DFT results

[HSE06@PBE] ordered SnS0.5Se1.5 in Cm, #8, two-dimensional crystal, 2-layer: calculated direct gap Eg,dir = 1.526 eV